{"formula": "W3S5Se", "case": "Va_W⁰ defect (next to 5 S and 1 Se) in a sheet, 27-atom cell, from the pure elements", "xc": "DFT (PBE)", "remark": "doubtful: it includes the strain energy of another functional's geometry", "E_form [eV]": 6.34}
{"formula": "A15 triniobium aluminide", "sg": "Pm-3n", "case": "Va_Nb⁰ defect, 32-atom cell, Al-rich", "xc": "r2SCAN meta-GGA", "E_form [eV]": 1.96}
{"formula": "Ge2Sn3", "sg": "C2/m", "case": "Ge_Sn⁰ defect (next to 3 Ge and 1 Sn), 30-atom cell, Sn-rich", "xc": "SevenNet-l3i5 (machine-learned potential)", "E_form [eV]": 0.08}
{"formula": "Ga5P4As", "sg": "Cm", "case": "Va_P⁰ defect (site 4 of 4), 30-atom cell, from the pure elements", "xc": "DFT (PBEsol)", "E_form [eV]": 3.46}